{"compound": "Hf4NiGaN2", "space_group": "P-6m2", "method": "PET-OMat-S (machine-learned potential)", "second-order elastic constant C44 [GPa]": 93.53, "Hill-averaged Poisson ratio": 0.277, "vL (polycrystal) [km s⁻¹]": 4.792, "S-wave velocity of the polycrystalline material [km s⁻¹]": 2.662, "Debye temperature derived from elastic moduli [K]": 358.1}
{"compound": "ZnGe2O5", "space_group": "P-1", "method": "MACE-MPA-0+D3(BJ) (machine-learned potential)", "enthalpy of formation [eV atom⁻¹]": -1.8}